First-principles data

Ge-N scission by HF at an oxidized Ge nitride surface (aqueous, cluster model GeF₃-NHGe(OH)₃), associative pathway, 3 additional explicit waters, etchant concentration 1 mol/L; LC-ωPBE-D3(BJ)/SMD//B3LYP-D4 (remark: this method missed its lab check); Gibbs free energy of the reactant complex relative to the separated reactants at 25 °C: 23.5 kJ/mol; Gibbs free energy of the first transition state (Ge-O bond formation and H transfer) relative to the separated reactants at 25 °C: 29.3 kJ/mol; G_rel of the 1st intermediate (adduct, T = 25 °C, referenced to separated reactants): 0.8 kJ/mol; Gibbs energy ΔG of the 2nd intermediate (addition complex) relative to the infinitely separated reactants at 25 °C: 13.7 kJ/mol; G(INT3, adduct) − G(separated reactants) at 25 °C: -16.4 kJ/mol; Gibbs energy of the fourth transition state relative to the separated reactants, Ge-F forms and H transfer, 25 °C: -4.9 kJ/mol
aqueous Al(OH)₂(H₂O)-AsH₂ + OH⁻ reaction (Al–As cleavage, AlAs cluster model), 3 additional explicit water molecules, 1 M etchant, hydrolysis; ωB97M-V/SMD//B3LYP-D4 (remark: this method missed its lab check; includes the metal's uptake of water; the metal may hold too few waters); Gibbs free energy of the reactant complex relative to the separated reactants at 25 °C: -63.6 kJ/mol; Gibbs free energy of the 1st TS referenced to reactants at infinite separation, Al–As bond cleavage, T = 25 °C: -42.1 kJ/mol; Int free energy relative to the separate reactants at 25 °C (bond broken, no new non-water group on the metal): -57.7 kJ/mol; Gibbs free energy of the product complex relative to the separated reactants at 25 °C: -133.1 kJ/mol
the aqueous cleavage of the Si-O bond of Si(GeH3)3-OH (a cluster model of SiGe) by F⁻, 3 further explicit waters, etchant at 1 mol/L, associative path; ωB97M-V/C-PCM//B3LYP-D4 (remark: this method missed its lab check); Gibbs free energy of the reactant complex relative to the separated reactants at 25 °C: 19.9 kJ/mol; Gibbs free energy change at 25 °C from the separated reactants to transition state 1 (Si-F bond-forming step): 35.4 kJ/mol; Gibbs energy of the addition intermediate at 25 °C measured from the isolated reactants: 18.7 kJ/mol; Gibbs free energy of TS2 (Si–O bond cleavage with 2 H transfers) relative to the separated reactants at 25 °C: 81.1 kJ/mol; Gibbs free energy of the product complex relative to the separated reactants at 25 °C: 80.7 kJ/mol
aqueous GeH₂(SiH₃)-SiH₃ + HF₂⁻ reaction (Ge–Si cleavage, SiGe cluster model), with 1 more explicit water and 1 M etchant, direct path bypassing any adduct; r2SCAN-D4/SMD//B3LYP-D4 (remark: this method missed its lab check; with so few waters the separated reactants lie too high, so the etchant seems too reactive); Gibbs free energy of the reactant complex relative to the separated reactants at 25 °C: 30.4 kJ/mol; Gibbs energy of the transition state relative to the separated reactants (Si-F forms, Ge-F forms, Ge-Si breaks and H transfer, 25 °C): 152.8 kJ/mol; Gibbs free energy of the product complex relative to the separated reactants at 25 °C: 29.7 kJ/mol
aqueous Al(OH)F(H₂O)-OAl(OH)₂(H₂O) + HF₂⁻ reaction (Al–O cleavage, Al₂O₃ cluster model), 3 additional explicit water molecules, 1 M etchant, pathway in which the metal first binds the incoming group; ωB97M-V/C-PCM//B3LYP-D4 (remark: this method missed its lab check; includes the metal's uptake of water; the metal may hold too few waters; forms with a further bridge, which can be much lower, were left out); Gibbs free energy of the reactant complex relative to the separated reactants at 25 °C: -46.3 kJ/mol; Gibbs free energy change at 25 °C from the separated reactants to transition state 1 (Al-F bond-forming step): -13.8 kJ/mol
reaction in water of the HF₂⁻ anion with the silicon nitride model compound SiF₃-NHSi(NH₂)₃ to break the Si–N bond, associative pathway, 3 additional explicit waters, etchant concentration 1 mol/L; PBE0-D3(BJ)/SMD//B3LYP-D4 (remark: this method missed its lab check); Gibbs free energy of the reactant complex relative to the separated reactants at 25 °C: 18.6 kJ/mol; Gibbs free energy change at 25 °C from the separated reactants to transition state 1 (Si-F bond-forming step): 36.1 kJ/mol; G_rel of the 1st intermediate (adduct, T = 25 °C, referenced to separated reactants): -40.0 kJ/mol; free energy of the second transition state (formation of the Si–F bond) relative to the isolated reactants at 25 °C: -1.8 kJ/mol; Gibbs energy ΔG of the 2nd intermediate (addition complex) relative to the infinitely separated reactants at 25 °C: -36.5 kJ/mol; Gibbs energy ΔG of transition state 3 (hydrogen transfer step) with respect to infinitely separated reactants at 25 °C: -19.1 kJ/mol
the aqueous cleavage of the Sn-O bond of Sn(CH3)(OH)2-OSn(OH)2CH3 (a cluster model of a tin-oxo resist) by HCl, 3 further explicit waters, etchant at 1 mol/L, its parts already together, a path on which the metal first binds the new group; ωB97M-V/SMD//B3LYP-D4 (remark: this method missed its lab check; includes the metal's uptake of water; the metal may hold too few waters; forms with a further bridge, which can be much lower, were left out); Gibbs free energy of the reactant complex relative to the separated reactants at 25 °C: -49.4 kJ/mol; Gibbs free energy change at 25 °C from the separated reactants to transition state 1 (Sn-Cl bond-forming step): -36.0 kJ/mol
aqueous cleavage of the Si-O bond of Si(CH3)2-O in the ring Si(CH3)2O(SiH2O)3 (a cluster model of a low-k organosilicate) by HF with H3O⁺, 3 additional explicit water molecules, 1 M preassociated etchant, direct pathway without adduct formation; PBE0-D3(BJ)/SMD//B3LYP-D4 (remark: this method missed its lab check); Gibbs free energy of the reactant complex relative to the separated reactants at 25 °C: 27.1 kJ/mol; relative Gibbs energy of the TS at 25 °C (Si-F formation, Si-O cleavage and 3 H transfers, separated reactants = 0): 92.9 kJ/mol; Gibbs free energy of the product complex relative to the separated reactants at 25 °C: 14.7 kJ/mol
aqueous oxidation of the Si-Si bond of SiH-Si at a corner of a ten-atom cage cut from silicon and capped with H, as on a (111) face (a cluster model of silicon) by H2SO5, 3 extra explicit H2O, preassociated etchant at 1 mol/L, concerted oxidation; PBE0-D3(BJ)/SMD//B3LYP-D4 (remark: this method missed its lab check); Gibbs free energy of the reactant complex relative to the separated reactants at 25 °C: 28.0 kJ/mol; TS free energy vs. isolated reactants (2 new Si-O bonds, Si-Si and O-O cleaved, 2 H transfers) at 25 °C: 124.9 kJ/mol; Gibbs free energy of the product complex relative to the separated reactants at 25 °C: -417.0 kJ/mol
hydrolysis of the Si–Cl bond in Si(SiH₃)₃–Cl (a cluster model of halogen-etched silicon) in aqueous solution, in neat water with 2 additional explicit waters, associative route; PBE0-D3(BJ)/SMD//B3LYP-D4 (remark: this method missed its lab check); Gibbs free energy of the reactant complex relative to the separated reactants at 25 °C: 27.2 kJ/mol; Gibbs energy of the addition intermediate at 25 °C measured from the isolated reactants: 21.1 kJ/mol; Gibbs free energy of TS2 (Si–Cl bond cleavage with H transfer) relative to the separated reactants at 25 °C: 31.5 kJ/mol; Gibbs free energy of the product complex relative to the separated reactants at 25 °C: 18.1 kJ/mol
Si-N bond scission by aqueous H₃PO₄ in Si(NH₂)₂(OH)-NHSiH₃ (a model cluster for Si3N4), no added explicit waters, c(etchant) = 1 mol dm⁻³, via an associative pathway; ωB97M-V/SMD//B3LYP-D4 (remark: this method missed its lab check); Gibbs free energy of the reactant complex relative to the separated reactants at 25 °C: -23.3 kJ/mol; Gibbs free energy of the first transition state (Si-O bond formation and H transfer) relative to the separated reactants at 25 °C: -6.1 kJ/mol; G_rel of the 1st intermediate (adduct, T = 25 °C, referenced to separated reactants): -73.7 kJ/mol; Gibbs energy ΔG of the 2nd intermediate (addition complex) relative to the infinitely separated reactants at 25 °C: -45.2 kJ/mol; Gibbs energy ΔG of transition state 3 (hydrogen transfer step) with respect to infinitely separated reactants at 25 °C: -33.2 kJ/mol; G(INT3, adduct) − G(separated reactants) at 25 °C: -55.6 kJ/mol
aqueous InCl₂(H₂O)-OIn(OH)₂(H₂O) + H₃PO₄ reaction (In–O cleavage, In₂O₃ cluster model), 3 additional explicit water molecules, 1 M etchant, pathway in which the metal first binds the incoming group; PBE0-D3(BJ)/SMD//B3LYP-D4 (remark: this method missed its lab check; includes the metal's uptake of water; the metal may hold too few waters; forms with a further bridge, which can be much lower, were left out); Gibbs free energy of the reactant complex relative to the separated reactants at 25 °C: -50.6 kJ/mol; intermediate free energy referenced to the free reactants (bond not yet broken, entering group other than water bonded to the metal, 25 °C): -77.8 kJ/mol; Gibbs free energy of TS2 (In–O bond cleavage with H transfer) relative to the separated reactants at 25 °C: -54.5 kJ/mol; Gibbs free energy of the product complex relative to the separated reactants at 25 °C: -66.9 kJ/mol
Si–Si scission by aqueous NH₄⁺/HF₂⁻ in SiH₂F-SiH₃ (Si cluster model), associative route in 1 M pre-associated etchant with 3 extra explicit solvent waters; PBE0-D3(BJ)/SMD//B3LYP-D4 (remark: this method missed its lab check); Gibbs free energy of the reactant complex relative to the separated reactants at 25 °C: 20.9 kJ/mol; relative Gibbs free energy of TS1 (Si-F bond forming and 2 H transfers, 25 °C, separated reactants set to zero): 30.5 kJ/mol; G_rel of the 1st intermediate (adduct, T = 25 °C, referenced to separated reactants): 13.4 kJ/mol; G(TS2) − G(separated reactants) for the Si–Si bond-breaking step at 25 °C: 75.6 kJ/mol; second-intermediate free energy referenced to the free reactants (bond broken, entering group bonded to the centre, 25 °C): 74.2 kJ/mol; Gibbs energy ΔG at 25 °C of the third TS referenced to the separated reactants (Si–O bond formation accompanied by 3 hydrogen transfers): 73.1 kJ/mol
the aqueous cleavage of the Si-O bond of Si(CH3)3-OSi(OH)3 (a cluster model of a silylated oxide or low-k film) by two HF, 3 further explicit waters, etchant at 1 mol/L, its parts already together, direct path with no adduct; ωB97M-V/SMD//B3LYP-D4 (remark: this method missed its lab check); Gibbs free energy of the reactant complex relative to the separated reactants at 25 °C: 20.6 kJ/mol
Si-Si back-bond oxidation of corner Si(OH)-Si on an H-saturated Si10 cluster mimicking a (111) silicon face, by H₂O₂ and NH₃ in water, nonconcerted oxidation, 3 additional explicit H₂O, 1 M preformed etchant complex; PBE0-D3(BJ)/SMD//B3LYP-D4 (remark: this method missed its lab check); Gibbs free energy of the reactant complex relative to the separated reactants at 25 °C: 6.8 kJ/mol; Gibbs free energy change at 25 °C from the separated reactants to transition state 1 (Si-O bond-forming step): 46.0 kJ/mol; G_rel of the 1st intermediate (adduct, T = 25 °C, referenced to separated reactants): 37.2 kJ/mol; second-intermediate free energy referenced to the free reactants (bond broken, entering group bonded to the centre, 25 °C): 66.4 kJ/mol; Gibbs free energy of the product complex relative to the separated reactants at 25 °C: -466.7 kJ/mol
aqueous HO₂⁻ etch step that breaks the Si-O bond of the SiO₂ model cluster Si(OSiH₃)(OH)F-OSiH₃ but not the etchant's O-O bond, associative pathway, 3 additional explicit waters, etchant concentration 1 mol/L; LC-ωPBE-D3(BJ)/SMD//B3LYP-D4 (remark: this method missed its lab check); Gibbs free energy of the reactant complex relative to the separated reactants at 25 °C: -26.6 kJ/mol; Gibbs free energy change at 25 °C from the separated reactants to transition state 1 (Si-O bond-forming step): 14.7 kJ/mol; Gibbs energy of the addition intermediate at 25 °C measured from the isolated reactants: -19.1 kJ/mol; ΔG_TS2 relative to the free reactants (Si-O breaking, T = 25 °C): 43.7 kJ/mol; Gibbs free energy of the product complex relative to the separated reactants at 25 °C: 8.5 kJ/mol